ZrCu2Ga [Fm-3m] | rev-vdW-DF2 (remark: doubtful: it includes the strain energy of another functional's geometry) | ΔEf -0.3 eV/atom
Mg4Au3In [R-3m], (10-10) surface, 5.4 Å film | HISS | calculated electronic band gap 0.0 eV
Ba2MgAu3Zn4 [P-4m2], Mn_Mg defect, 1 of 4 replaced | r2SCAN meta-GGA | a-axis lattice constant 4.464 angstrom | c-axis lattice parameter 11.51 angstrom | ⟨dNN⟩ (dopant site, 4-fold coordination) 2.666 angstrom | volume change per atom -0.561 %
Hf3Co6B3Si2Ge [Fmm2] | PET-OMat-S (machine-learned potential) | ΔEf -0.6 eV/atom
BaMgIn3 [I-4m2], (100) face, film thickness 9.5 Å | r2SCAN meta-GGA | mean distance to the closest neighbouring atom 3.076 angstrom | distance between the top and bottom atomic planes of the slab 7.872 angstrom | shortest interatomic distance d_min 2.884 angstrom
GeO [Pmn21] | HSE06 hybrid DFT (remark: doubtful: it includes the strain energy of another functional's geometry) | ΔEf -1.1 eV/atom; vs lab value: GeO (phase not stated): formation enthalpy -261.9 kJ/mol (298.15 K, brown form)
8H-ZnS, I_S defect (site 4 of 4), doped with 12.5% iodine | HSE06 hybrid DFT | calculated width of the largest electronic gap close to EF 1.360 eV | calculated ε(lowest unoccupied) − ε(highest occupied) 0.000 eV; vs lab value: undoped ZnS (8H, P63mc): band gap 3.83 eV
Cu3Au-type TiIr3, (111) face, film thickness 4.4 Å | r2SCAN meta-GGA | specific surface energy 2.6 J m-2
Ta2Pd4Hg3 [C2/m] | mBEEF | D(E) averaged from about 0.4 eV below to about 0.4 eV above EF 0.585 states/eV per atom
BaRuV2O8 [P-3m1], Sn_V defect, 1 of 6 replaced | vdW-DF-cx | D(E) averaged from about 0.4 eV below to about 0.4 eV above EF 0.282 states/eV per atom | spin polarization near the Fermi level -75.69 % | total spin moment per cell 6.987 μ_B | largest atomic spin magnetic moment 1.455 μ_B
Mg3MoN3 [Cmcm], (001) face, film thickness 11.1 Å | DFT (PBEsol) | WF 3.4 eV
Mg3RhPd2Ga3 [P-62m], Ca_Mg defect, 1 of 9 replaced | DFT (PBEsol) (remark: doubtful: it relaxed to a cell whose proportions differ from the given one's by over 8%) | substitutional energy 0.0 eV
ordered Sn0.25Ge0.75 [I-42d], (110) face, d_slab = 4.2 Å, hydrogen termination | r2SCAN meta-GGA | CBM depth below vacuum 3.1 eV
YPd2Au8, (100) film, about 7 Å thick (on the ordered crystal's own axes), with Cu for the outermost Au | HSE06 hybrid DFT (remark: doubtful) | WF 4.6 eV
RhCo3Pt2 [P-3m1], (10-10) face, film thickness 9.2 Å | r2SCAN meta-GGA | magnetization M 1.3 μB per atom
La8As3PS4 [R-3m], Se_S defect (site 2 of 2), 1 of 8 replaced | PET-OMAD-S (machine-learned potential) | substitutional energy 0.4 eV